Calculated properties

Within r2SCAN, LiScSi2Sr2 in Pmc2_1 is found to have a magnetization M of 0.00 μ_B/atom.

BSe in P6_3/mmc was studied in r2SCAN, where its magnetization M equals 0.00 μ_B/atom.